- TiSn3S6Se2 in R-3m: BLYP (remark: doubtful: it includes the strain energy of another functional's geometry) E$_f$ -0.50 eV/atom
- Al$_2$AsIn$_2$Sb$_3$ in R3m: PET-MAD-S 1.6 (machine-learned potential) E$_f$ -0.28 eV/atom